{"compound": "triclinic C₂H₇N₃O₂", "space_group": "P1̄, triclinic", "system": "at 4 GPa", "method": "r2SCAN+D3(BJ)", "lowest ω_opt(Γ) (< 0 if imaginary) [cm⁻¹]": 92.60}
{"compound": "InGaN2", "space_group": "P-3m1", "method": "MACE-MPA-0 (machine-learned potential)", "formation energy per atom [eV per atom]": 0.2}
{"compound": "hexagonal K₂Cd", "space_group": "P6/mmm, hexagonal", "method": "MACE-MPA-0 (machine-learned potential)", "lowest ω_opt(Γ) (< 0 if imaginary) [cm⁻¹]": -41.78}
{"compound": "monoclinic Sc₄AsSb₂Bi", "space_group": "P2/m, monoclinic", "system": "at 0.5 GPa", "method": "HSE06", "average DOS within approximately ±0.2 eV of the Fermi level [states/eV per atom]": 0.102}
{"compound": "cubic ScWF₆", "space_group": "Fm3̄m, cubic", "method": "mBEEF", "formation energy per atom [eV per atom]": -2.9}
{"compound": "rhombohedral Ba₄Zn₂Al", "space_group": "R3̄m, rhombohedral", "method": "r2SCAN", "volumetric mass density [g/cm3]": 4.256, "average distance from each atom to its closest neighbor [angstrom]": 3.475, "lattice constant a [angstrom]": 5.804, "unit-cell parameter c [angstrom]": 28.37, "average first-shell bond length around the Ba site [angstrom]": 3.737}
{"compound": "orthorhombic Ta₅Ni", "space_group": "Cmmm, orthorhombic", "method": "WC", "calculated bandgap [eV]": 0.0}
{"compound": "Na2BiFeO4", "space_group": "P2/m", "system": "on the lattice of Na2TlFeO4", "method": "r2SCAN", "magnetic moment per atom [μB per atom]": 0.0}